Compound  Symmetry  Method  Remark  Result
FeB2O4  C2/c, No. 15  DFT-HSE06  not the ground state  lattice constant a 9.515 Å; lattice constant b 5.627 Å; lattice constant c 4.435 Å
PbGe3 (lead germanide)  I-42d, No. 122  DFT (LDA)  -  density of states within about 0.4 eV of the Fermi level 0.118 states/eV per atom
Ba2YbReO6  Fm-3m  DFT-r2SCAN  doubtful  density of states within about 0.4 eV of the Fermi level 0.890 states/eV per atom
Nb-Pt compound NbPt  P4/mmm, No. 123  DFT-PBEsol  -  density of states within about 0.4 eV of the Fermi level 0.614 states/eV per atom